Relaxed structures from a DFT study of these cases:
- C on O's site with added H near the interface of amorphous Al2O3 on amorphous InGa3Zn2O8
- C on O's site near the interface of amorphous Al2O3 on amorphous InGa3Zn2O8

They can include metastable forms and reference structures, such as a clean host or a free molecule. Learned potentials proposed many of the starting structures, and made any amorphous part.

A periodic cell (Al52CGa30In10O157Zn20, charge +3, net moment 1 μB), relaxed in HSE06:
270
Lattice="11 0 0 0 11 0 0 0 25.3497" pbc="T T T"
O 7.882 9.363 0.199
Ga 8.34 3.932 0.256
O 0.308 9.905 0.284
In 2.57 3.867 0.363
Zn 7.495 0.292 0.61
O 5.584 7.152 0.555
Zn 3.649 0.655 0.673
Ga 5.559 5.224 0.926
Ga 9.599 9.094 0.92
Ga 3.456 7.301 0.989
O 3.701 5.431 1.115
O 8.946 5.5 1.087
O 5.868 3.199 1.169
In 10.988 6.194 1.22
O 1.535 7.708 1.187
O 3.029 2.294 1.649
O 9.007 2.861 1.606
O 0.388 1.02 1.739
Zn 10.954 2.901 1.652
O 3.303 10.117 1.761
Zn 1.468 9.657 1.899
O 6.285 0.365 2.149
O 8.995 10.541 2.123
O 0.726 4.511 2.337
O 9.875 7.788 2.309
Ga 6.042 2.101 2.597
Zn 8.304 6.399 2.733
O 3.968 7.792 2.74
O 6.001 5.524 2.76
O 7.246 8.004 3.027
Ga 10.304 0.394 3.091
Zn 8.681 3.632 3.299
Ga 5.635 7.287 3.347
Ga 2.819 2.025 3.428
In 7.294 10.01 3.405
Ga 3.877 9.914 3.468
O 0.365 9.838 3.578
O 4.647 2.562 3.836
Zn 4.758 4.592 3.865
O 0.948 6.762 3.912
Ga 10.686 8.088 3.949
O 7.244 2.429 3.966
Ga 1.252 4.86 4.059
O 2.878 0.38 4.151
O 9.959 1.81 4.263
O 8.691 5.23 4.288
Zn 2.808 7.159 4.263
O 5.45 9.777 4.385
O 1.738 2.977 4.532
O 3.101 5.229 4.668
O 2.995 8.924 5.003
O 8.538 10.659 4.973
Zn 1.604 10.31 5.074
Ga 8.276 1.499 5.228
O 5.196 7.223 5.167
Ga 5.466 2.468 5.539
O 5.889 4.277 5.616
O 9.978 8.007 5.618
Zn 10.694 2.904 5.758
O 0.493 4.705 5.795
Ga 4.662 8.858 5.951
O 6.633 1.225 6.223
In 7.796 4.97 6.173
Zn 4.813 5.85 6.404
O 8.745 2.867 6.495
In 2.409 3.866 6.466
Zn 10.664 6.309 6.55
O 4.007 2.445 6.706
In 8.981 9.506 6.667
O 0.569 10.303 6.659
O 4.524 10.436 6.994
O 6.984 9.117 7.231
O 0.878 2.447 7.358
Ga 6.297 10.812 7.415
O 9.107 5.745 7.507
O 1.19 7.07 7.488
Zn 1.531 0.638 7.602
O 3.588 5.079 7.719
O 6.26 5.993 7.724
Ga 0.772 8.784 7.738
O 4.18 8.021 7.754
O 8.641 0.217 8.095
Ga 4.366 1.882 8.405
In 7.902 2.216 8.418
O 10.023 8.886 8.45
Zn 2.801 6.731 8.496
Ga 3.804 9.748 8.626
O 3.042 0.714 8.834
O 6.023 1.139 8.754
In 6.105 7.797 8.819
Ga 5.344 4.802 8.946
O 1.999 9.416 8.91
Ga 0.165 2.671 9.069
O 6.998 3.942 9.128
Zn 8.651 5.084 9.237
O 9.492 3.182 9.557
O 4.33 3.26 9.635
O 0.096 0.856 9.66
O 1.355 3.908 9.714
O 5.376 9.651 9.652
Ga 9.457 10.928 9.769
Ga 9.439 7.925 9.876
O 4.81 6.24 10.027
O 7.696 7.412 10.117
Zn 1.744 10.959 10.243
O 9.954 6.257 10.461
Zn 6.193 0.204 10.557
Ga 2.805 3.209 10.625
O 8.129 0.938 10.663
O 2.087 6.829 10.698
O 9.811 9.473 10.981
In 0.623 5.287 11.202
O 2.804 9.809 11.334
O 2.288 1.651 11.447
Ga 3.765 6.129 11.5
In 9.027 2.583 11.695
Zn 8.135 6.444 11.815
O 2.896 4.524 11.94
Ga 2.109 8.289 11.912
O 10.948 3.415 12.137
O 5.251 0.85 12.153
O 8.271 4.593 12.183
Zn 3.503 0.175 12.47
O 5.509 5.196 12.488
Ga 0.943 1.58 12.764
O 3.556 7.434 12.826
Ga 9.89 9.179 12.824
O 10.164 1.092 12.999
O 8.355 8.058 13.001
O 0.579 8.315 13.025
C 5.463 4.254 13.21
O 0.479 5.678 13.295
O 1.846 0.1 13.541
O 7.714 2.369 13.479
Ga 6.321 1.192 13.562
Zn 3.435 3.608 13.614
Al 8.003 4.131 13.849
Al 0.199 4.061 13.884
O 1.548 2.83 13.992
Al 0.611 7.063 14.332
Ga 7.227 8.76 14.284
O 6.758 10.515 14.289
O 9.712 9.962 14.49
O 9.6 3.922 14.61
Al 3.777 7.511 14.615
Ga 9.685 0.854 14.798
O 7.548 5.627 14.754
O 4.221 5.791 15.047
O 5.794 7.697 14.977
O 3.392 9.273 15.062
O 2.108 6.868 15.18
Al 2.062 10.523 15.162
O 5.581 1.567 15.261
O 10.262 7.346 15.431
O 3.297 3.52 15.601
Al 5.903 5.84 15.553
O 0.864 4.346 15.796
O 10.757 1.949 15.941
Al 1.599 2.56 15.865
Al 2.613 5.247 15.861
Al 8.671 6.584 15.869
O 2.434 1.005 16.04
O 8.116 8.366 15.999
Al 6.548 0.254 16.075
O 8.361 0.486 16.081
Al 10.018 9.053 16.056
O 0.729 9.732 16.056
Al 4.819 2.841 16.254
Al 10.003 3.671 16.392
O 5.931 4.204 16.419
O 5.739 9.819 16.637
Al 4.085 9.354 16.701
O 8.319 3.011 16.896
O 9.143 5.26 16.93
Al 6.382 8.175 16.923
O 6.882 6.403 17.076
O 4.341 7.695 17.18
Al 7.455 4.486 17.317
Al 8.267 1.441 17.573
O 2.696 5.388 17.604
O 2.971 10.226 17.605
O 4.352 2.098 17.732
O 1.697 2.633 17.788
Al 1.252 9.671 17.783
O 6.626 0.958 17.854
Al 2.823 1.066 17.939
O 10.286 9.169 18.059
O 10.498 3.535 18.205
Al 3.041 7.028 18.219
O 1.552 8.002 18.232
Al 1.375 4.392 18.402
O 1.03 0.26 18.579
O 9.541 0.939 18.621
Al 0.116 1.878 18.564
O 0.293 5.774 18.589
O 6.939 8.443 18.564
Al 9.638 5.101 18.933
O 7.654 4.825 19.044
Al 7.41 6.774 19.026
Al 10.914 7.456 18.978
Al 5.33 1.546 19.137
O 9.155 6.9 19.061
Al 9.611 10.308 19.354
O 3.566 0.88 19.647
O 4.735 9.222 19.677
Al 6.457 9.696 19.778
O 3.569 6.752 19.851
O 6.164 2.851 20.136
O 2.014 4.258 20.108
O 6.072 6.379 20.127
O 8.152 10.065 20.213
O 0.639 1.922 20.265
O 5.996 0.398 20.375
Al 1.104 0.172 20.486
Al 6.25 4.625 20.554
O 2.153 9.717 20.556
Al 3.816 10.389 20.631
O 9.926 4.753 20.655
O 0.306 7.491 20.703
Al 4.962 7.722 20.713
O 10.573 10.344 20.79
Al 3.063 5.464 20.903
Al 1.447 3.035 21.28
O 4.495 4.528 21.375
O 6.448 8.691 21.375
Al 6.786 1.676 21.489
Al 0.172 5.824 21.563
Al 1.824 8.158 21.569
O 8.441 2.372 21.933
O 3.674 8.264 21.912
Al 7.817 9.635 21.923
O 7.329 4.865 22.016
O 1.917 6.252 21.976
Al 9.008 4.224 22.092
O 1.155 0.408 22.269
O 2.807 2.442 22.271
O 0.512 3.981 22.391
O 4.063 10.956 22.393
Al 4.292 3.315 22.634
Al 10.768 10.218 22.618
O 7.145 0.121 22.708
O 5.769 2.384 22.803
O 9.894 5.974 22.818
O 9.255 9.076 22.759
Al 2.63 0.807 23.031
O 5.155 6.477 23.146
O 0.937 8.848 23.054
Al 6.685 5.785 23.392
Al 4.302 7.928 23.5
Al 5.503 10.836 23.461
Al 8.832 1.758 23.561
Al 9.373 7.465 23.554
O 10.125 0.567 23.893
O 9.371 3.604 23.934
O 7.68 7.142 23.966
O 5.52 9.155 24.045
Al 0.139 3.981 24.073
O 4.183 3.477 24.387
O 2.987 8.01 24.648
O 2.22 0.534 24.684
Al 5.817 2.575 24.732
O 7.62 1.937 24.848
O 6.72 4.613 24.777
Al 1.157 8.399 24.794
O 5.228 0.842 24.884
O 1.003 5.169 25.002
O 10.375 7.709 24.989
Al 6.68 8.203 25.011
O 0.657 2.616 25.071
Al 0.523 0.76 25.238

A periodic cell (Al52CGa30In10O157Zn20, charge +2), relaxed in HSE06:
270
Lattice="11 0 0 0 11 0 0 0 25.3497" pbc="T T T"
O 7.885 9.358 0.206
Ga 8.361 3.961 0.286
O 0.313 9.905 0.292
In 2.575 3.87 0.386
Zn 7.515 0.283 0.623
O 5.607 7.167 0.611
Zn 3.641 0.648 0.671
Ga 5.561 5.226 0.938
Ga 9.605 9.086 0.924
Ga 3.46 7.312 1.001
O 3.706 5.442 1.124
O 8.976 5.511 1.124
O 5.867 3.179 1.173
In 0.01 6.197 1.235
O 1.538 7.715 1.193
O 9.012 2.862 1.611
O 0.386 1.014 1.739
O 3.033 2.283 1.66
Zn 10.962 2.895 1.659
O 3.312 10.104 1.757
Zn 1.47 9.669 1.905
O 9.002 10.536 2.129
O 6.293 0.349 2.154
O 0.758 4.498 2.336
O 9.891 7.792 2.322
Ga 6.055 2.088 2.603
O 6.005 5.513 2.774
Zn 8.328 6.395 2.775
O 3.97 7.792 2.759
Ga 10.311 0.385 3.103
O 7.263 7.99 3.068
Zn 8.701 3.614 3.324
Ga 2.838 2.013 3.442
Ga 5.643 7.279 3.356
In 7.304 10.002 3.423
Ga 3.882 9.884 3.469
O 0.382 9.838 3.591
O 4.665 2.547 3.848
Zn 4.784 4.581 3.901
O 0.965 6.744 3.903
O 7.265 2.409 3.965
Ga 10.714 8.082 3.958
O 2.89 0.359 4.147
Ga 1.273 4.837 4.069
O 9.975 1.812 4.268
O 8.698 5.21 4.313
Zn 2.821 7.139 4.293
O 5.455 9.746 4.388
O 1.758 2.961 4.544
O 3.115 5.212 4.681
O 2.998 8.91 5.02
O 8.577 10.643 4.972
Zn 1.62 10.31 5.101
Ga 8.291 1.481 5.238
O 5.186 7.199 5.178
Ga 5.482 2.447 5.555
O 5.907 4.256 5.634
O 10.006 7.99 5.623
Zn 10.71 2.89 5.788
O 0.512 4.691 5.804
Ga 4.662 8.834 5.969
O 6.64 1.177 6.193
In 7.81 4.953 6.212
Zn 4.819 5.841 6.442
O 8.759 2.839 6.507
In 2.428 3.863 6.498
Zn 10.702 6.301 6.572
O 4.028 2.437 6.72
In 9.024 9.496 6.682
O 0.583 10.275 6.68
O 4.543 10.409 7.001
O 7.024 9.104 7.243
O 0.919 2.434 7.368
Ga 6.314 10.789 7.418
O 9.146 5.726 7.515
O 1.248 7.048 7.495
Zn 1.519 0.603 7.67
O 6.29 5.981 7.727
O 3.605 5.075 7.752
O 4.203 8.002 7.793
Ga 0.806 8.754 7.764
O 8.703 0.199 8.094
Ga 4.396 1.882 8.421
In 7.964 2.193 8.459
O 10.052 8.835 8.457
Zn 2.822 6.707 8.606
O 6.063 1.136 8.739
Ga 3.833 9.738 8.652
O 3.09 0.694 8.844
In 6.135 7.781 8.839
O 2.019 9.421 8.931
Ga 5.417 4.793 8.988
Ga 0.254 2.677 9.099
O 7.076 3.941 9.119
Zn 8.746 5.07 9.266
O 0.163 0.834 9.631
O 9.572 3.173 9.55
O 5.431 9.657 9.648
O 4.404 3.254 9.655
O 1.453 3.91 9.718
Ga 9.511 10.92 9.772
Ga 9.466 7.883 9.897
O 4.908 6.223 10.082
O 7.726 7.351 10.126
Zn 1.808 10.968 10.289
O 10.035 6.229 10.439
Zn 6.247 0.214 10.553
O 8.179 0.973 10.626
Ga 2.893 3.239 10.68
O 2.209 6.825 10.691
O 9.795 9.456 10.969
In 0.734 5.322 11.208
O 2.896 9.809 11.342
O 2.35 1.657 11.435
Ga 3.969 6.073 11.646
In 9.124 2.6 11.686
Zn 8.001 6.365 11.836
Ga 2.201 8.274 11.901
O 2.965 4.535 11.99
O 5.325 0.869 12.148
O 0.018 3.47 12.11
O 8.271 4.507 12.159
Zn 3.571 0.194 12.484
O 5.62 5.269 12.585
Ga 1.031 1.626 12.777
Ga 9.892 9.15 12.805
O 10.26 1.098 12.868
O 3.604 7.449 12.881
O 8.331 8.021 12.989
O 0.623 8.348 12.987
C 5.707 4.224 13.283
O 0.537 5.721 13.292
O 1.921 0.138 13.539
Ga 6.34 1.204 13.595
O 7.918 2.173 13.631
Zn 3.725 3.624 13.67
Al 7.855 4.093 13.838
Al 0.205 4.101 13.859
O 1.57 2.882 14.003
Al 0.643 7.114 14.312
Ga 7.211 8.746 14.268
O 6.684 10.486 14.307
O 9.643 10.022 14.4
O 9.569 4.039 14.544
Ga 9.53 0.991 14.616
Al 3.776 7.539 14.686
O 7.527 5.657 14.794
O 5.767 7.723 15.023
O 4.197 5.792 15.076
O 3.379 9.315 15.107
O 2.102 6.899 15.218
Al 2.046 10.556 15.162
O 5.562 1.564 15.295
O 10.258 7.425 15.356
Al 5.875 5.83 15.577
O 3.269 3.51 15.684
O 10.675 2.003 15.832
Al 1.563 2.573 15.848
O 0.832 4.376 15.802
Al 8.715 6.61 15.785
Al 2.588 5.243 15.861
O 8.366 0.447 16.035
O 8.094 8.368 15.986
Al 9.959 9.141 15.991
O 0.688 9.759 16.009
Al 6.55 0.24 16.062
O 2.396 1.017 16.083
Al 4.763 2.799 16.336
Al 9.994 3.744 16.317
O 5.876 4.183 16.478
O 5.708 9.865 16.714
O 8.304 3.084 16.769
Al 4.042 9.41 16.757
O 9.133 5.337 16.92
Al 6.34 8.186 16.907
O 6.787 6.409 17.122
O 4.271 7.731 17.174
Al 7.445 4.542 17.278
Al 8.349 1.51 17.428
O 2.646 5.403 17.607
O 2.903 10.241 17.673
O 6.706 1.077 17.774
O 1.634 2.648 17.797
Al 1.158 9.686 17.75
O 4.318 2.006 17.868
Al 2.7 1.062 18.024
O 10.223 9.211 18.03
O 10.438 3.57 18.164
Al 2.966 7.051 18.195
O 1.475 8.019 18.212
Al 1.329 4.405 18.395
O 0.89 0.277 18.511
O 9.474 1.014 18.613
Al 0.046 1.925 18.59
O 0.261 5.791 18.623
O 6.886 8.467 18.56
Al 9.599 5.124 18.924
Al 5.606 1.672 19.034
O 7.642 4.843 19.02
Al 7.371 6.795 18.994
Al 10.862 7.48 18.991
O 9.113 6.928 19.076
Al 9.598 10.382 19.336
O 4.675 9.268 19.671
O 3.54 6.758 19.814
Al 6.406 9.73 19.758
O 2.991 0.828 19.86
O 1.996 4.243 20.097
O 6.058 6.404 20.135
O 6.256 2.898 20.151
O 8.106 10.149 20.182
O 5.872 0.461 20.286
O 0.524 1.954 20.278
Al 1.204 0.215 20.417
Al 6.269 4.669 20.568
O 9.886 4.755 20.647
O 2.078 9.593 20.574
Al 3.689 10.371 20.637
O 0.249 7.473 20.722
Al 4.921 7.746 20.658
O 10.589 10.395 20.748
Al 3.049 5.457 20.863
Al 1.425 3.013 21.269
O 6.419 8.719 21.337
O 4.496 4.544 21.358
Al 6.771 1.681 21.523
Al 0.143 5.808 21.541
Al 1.787 8.112 21.574
O 3.678 8.194 21.918
Al 7.804 9.647 21.879
O 8.432 2.375 21.972
O 7.334 4.88 22.035
O 1.896 6.223 21.951
Al 9.014 4.222 22.101
O 1.177 0.415 22.236
O 2.788 2.493 22.315
O 0.466 3.964 22.379
O 4.035 10.935 22.386
O 7.065 0.115 22.638
Al 10.792 10.235 22.551
Al 4.28 3.365 22.657
O 9.244 9.096 22.721
O 5.753 2.42 22.805
O 9.891 5.972 22.826
Al 2.627 0.833 23.021
O 0.917 8.838 23.058
O 5.141 6.409 23.274
Al 6.704 5.78 23.426
Al 5.466 10.798 23.45
Al 9.383 7.487 23.534
Al 4.299 7.885 23.507
Al 8.87 1.792 23.594
O 10.144 0.578 23.888
O 9.377 3.614 23.968
O 7.689 7.154 23.964
O 5.516 9.125 24.04
Al 0.151 3.99 24.073
O 4.196 3.491 24.415
O 2.218 0.538 24.675
Al 5.815 2.551 24.737
O 2.985 8.011 24.655
O 7.616 1.901 24.841
O 6.755 4.623 24.818
Al 1.152 8.407 24.795
O 5.208 0.826 24.863
O 1.016 5.175 25.004
O 10.369 7.715 24.989
Al 6.682 8.197 25.02
O 0.663 2.623 25.078
Al 0.524 0.758 25.232

A periodic cell (Al52CGa30In10O157Zn20, charge +1, net moment 1 μB), relaxed in HSE06:
270
Lattice="11 0 0 0 11 0 0 0 25.3497" pbc="T T T"
Ga 8.385 3.916 0.214
O 7.867 9.375 0.228
O 0.298 9.903 0.278
In 2.56 3.896 0.419
Zn 7.509 0.327 0.694
Zn 3.632 0.65 0.686
O 5.62 7.184 0.706
Ga 9.591 9.091 0.911
Ga 5.56 5.245 0.998
Ga 3.467 7.33 1.022
O 3.702 5.46 1.149
O 8.955 5.468 1.141
O 5.814 3.2 1.222
In 10.979 6.191 1.214
O 1.527 7.709 1.191
O 9.01 2.822 1.578
Zn 10.952 2.884 1.627
O 0.37 0.999 1.734
O 3.002 2.284 1.675
O 3.308 10.086 1.762
Zn 1.458 9.665 1.89
O 8.972 10.535 2.136
O 6.269 0.369 2.212
O 0.747 4.487 2.314
O 9.857 7.793 2.298
Ga 6.011 2.112 2.649
Zn 8.285 6.376 2.746
O 3.94 7.781 2.817
O 5.973 5.517 2.851
Ga 10.29 0.381 3.093
O 7.254 7.955 3.166
Zn 8.704 3.589 3.264
In 7.27 9.977 3.432
Ga 2.808 2.002 3.455
Ga 5.612 7.282 3.465
Ga 3.859 9.828 3.483
O 0.359 9.83 3.575
O 4.62 2.564 3.892
O 0.904 6.738 3.911
Ga 10.663 8.084 3.941
O 7.242 2.456 3.983
Zn 4.735 4.606 3.974
O 2.901 0.339 4.145
Ga 1.209 4.823 4.058
O 9.915 1.786 4.258
O 8.713 5.176 4.268
Zn 2.759 7.117 4.35
O 5.429 9.646 4.404
O 1.69 2.923 4.544
O 3.028 5.186 4.666
O 8.518 10.635 4.976
O 2.966 8.887 5.068
Zn 1.604 10.311 5.077
Ga 8.223 1.465 5.239
O 5.133 7.126 5.288
Ga 5.404 2.442 5.606
O 9.921 7.994 5.594
Zn 10.708 2.809 5.74
O 5.864 4.25 5.719
O 0.408 4.659 5.771
Ga 4.629 8.786 6.035
In 7.825 4.841 6.119
O 6.556 1.135 6.164
O 8.701 2.799 6.529
In 2.336 3.868 6.503
Zn 10.617 6.293 6.519
Zn 4.783 5.805 6.638
O 0.542 10.327 6.627
In 8.912 9.458 6.668
O 3.958 2.438 6.761
O 4.483 10.375 7.04
O 6.922 9.068 7.242
O 0.875 2.375 7.325
O 1.146 7.096 7.394
Ga 6.259 10.778 7.445
O 9.044 5.713 7.465
Zn 1.573 0.568 7.658
O 3.377 5.115 7.745
Ga 0.751 8.799 7.68
O 4.152 7.958 7.911
O 6.203 5.906 7.96
O 8.62 0.164 8.064
O 10.018 8.91 8.441
Ga 4.372 1.898 8.458
In 7.932 2.153 8.502
Zn 2.622 6.687 8.635
O 6.03 1.143 8.746
Ga 3.801 9.714 8.705
O 1.962 9.489 8.841
O 3.071 0.723 8.909
In 6.091 7.769 8.949
Ga 0.197 2.606 9.044
Zn 8.761 5.029 9.228
Ga 5.534 4.76 9.29
O 7.13 3.866 9.375
O 9.552 3.139 9.542
O 0.125 0.797 9.613
O 4.353 3.28 9.689
O 1.345 3.871 9.66
O 5.411 9.665 9.678
Ga 9.494 10.87 9.723
Ga 9.517 7.938 9.894
O 7.754 7.542 10.17
Zn 1.742 10.898 10.299
O 5.014 6.124 10.409
O 9.987 6.225 10.37
O 1.909 6.853 10.537
Zn 6.26 0.161 10.634
O 8.167 0.931 10.58
Ga 2.767 3.194 10.604
O 9.936 9.484 10.982
In 0.658 5.272 11.217
O 2.853 9.698 11.312
O 2.239 1.632 11.427
In 8.996 2.595 11.692
Zn 8.297 6.472 11.775
Ga 2.238 8.1 11.839
O 2.691 4.502 11.921
O 5.153 0.912 12.027
Ga 4.209 5.684 11.984
O 10.941 3.381 12.15
O 8.4 4.663 12.162
Zn 3.496 0.105 12.438
Ga 0.888 1.589 12.731
Ga 10.044 9.205 12.839
O 3.615 7.254 12.855
O 10.113 1.081 12.991
C 5.178 4.182 12.979
O 8.629 7.968 12.995
O 0.7 8.286 13.04
Ga 5.804 2.2 13.122
O 7.603 2.498 13.32
O 0.37 5.655 13.331
O 1.813 0.094 13.487
Zn 3.264 3.554 13.599
Al 7.994 4.252 13.82
O 6.123 4.675 13.784
O 6.847 10.263 13.786
Al 0.13 4.036 13.927
O 1.468 2.782 14.031
Ga 7.364 8.601 14.163
Al 0.612 7.042 14.345
O 9.831 9.982 14.53
O 9.543 3.751 14.656
Al 3.783 7.493 14.653
Ga 9.657 0.864 14.787
O 7.829 5.758 14.824
O 5.895 7.635 14.912
O 5.521 1.624 14.982
O 3.406 9.29 15.005
Al 2.058 10.527 15.103
Al 6.53 0.142 15.232
O 4.245 5.851 15.207
O 2.112 6.847 15.175
Al 6.017 5.76 15.326
O 3.307 3.516 15.592
O 10.364 7.332 15.566
O 0.87 4.322 15.819
O 8.143 0.585 15.885
Al 1.59 2.556 15.885
Al 2.65 5.249 15.88
O 2.452 0.999 16.007
O 10.735 1.881 16.026
Al 8.755 6.616 16.04
O 8.203 8.406 15.975
Al 10.102 9.045 16.078
O 0.807 9.732 16.078
Al 4.871 2.837 16.163
O 5.819 9.942 16.342
O 5.99 4.198 16.394
Al 9.923 3.562 16.457
Al 4.172 9.478 16.606
Al 6.432 8.233 16.772
O 9.156 5.168 17.001
O 8.24 2.921 17.092
O 6.969 6.452 17.093
O 4.41 7.833 17.141
Al 7.439 4.483 17.372
Al 8.11 1.262 17.54
O 4.509 2.033 17.649
O 2.715 5.421 17.62
O 3.078 10.271 17.616
O 1.755 2.628 17.779
Al 1.358 9.693 17.781
Al 2.893 1.094 17.905
O 10.334 9.16 18.058
O 10.538 3.507 18.228
Al 3.127 7.081 18.164
O 1.617 8.02 18.212
O 6.679 0.63 18.323
Al 1.376 4.398 18.382
O 6.955 8.602 18.433
O 9.535 0.831 18.483
Al 0.111 1.831 18.519
O 1.087 0.26 18.579
O 0.294 5.78 18.598
Al 9.628 5.116 18.932
Al 7.41 6.908 18.927
Al 10.956 7.48 18.927
O 9.168 6.948 18.976
O 7.637 4.885 19.086
Al 5.319 1.613 19.213
Al 9.611 10.269 19.346
Al 6.523 10.105 19.41
O 3.598 0.99 19.642
O 4.882 9.407 19.703
O 3.637 6.846 19.806
O 6.132 2.979 20.122
O 2.049 4.288 20.086
O 6.126 6.52 20.096
O 0.645 1.933 20.239
O 8.119 10.082 20.221
Al 1.131 0.192 20.485
Al 6.298 4.771 20.532
O 5.906 0.533 20.627
O 2.259 9.798 20.582
O 9.91 4.78 20.658
O 0.34 7.559 20.651
Al 5.063 7.89 20.687
Al 3.93 10.534 20.68
Al 3.093 5.546 20.841
O 10.597 10.349 20.764
Al 1.445 3.074 21.251
O 4.514 4.637 21.394
Al 6.722 1.897 21.486
Al 0.173 5.887 21.519
Al 1.873 8.201 21.54
O 6.397 8.644 21.647
O 1.925 6.293 21.919
O 3.717 8.244 21.909
Al 7.759 9.619 21.905
O 8.397 2.387 21.981
O 7.325 4.919 22.041
Al 9.024 4.276 22.151
O 1.146 0.436 22.276
O 2.812 2.486 22.261
O 0.512 4.011 22.378
O 4.061 10.988 22.474
Al 10.766 10.205 22.595
Al 4.265 3.422 22.664
O 9.904 6.076 22.747
O 9.242 9.084 22.716
O 5.754 2.493 22.848
O 7.254 0.125 22.872
O 0.955 8.859 23.038
Al 2.616 0.856 23.051
O 5.123 6.43 23.402
Al 8.571 1.391 23.467
Al 6.683 5.783 23.461
Al 9.351 7.5 23.544
Al 4.314 7.936 23.511
Al 5.516 10.83 23.52
O 10.073 0.498 23.867
O 9.365 3.81 23.945
O 7.689 7.129 24.047
Al 0.131 3.976 24.062
O 5.476 9.175 24.16
O 4.137 3.495 24.423
O 2.198 0.549 24.698
O 2.987 8.023 24.663
Al 5.795 2.625 24.777
O 6.707 4.594 24.841
Al 1.161 8.398 24.784
O 5.224 0.88 24.911
O 7.617 1.942 24.865
O 1.007 5.157 25.006
O 10.372 7.717 24.977
O 0.609 2.596 25.053
Al 6.663 8.199 25.061
Al 0.484 0.754 25.217
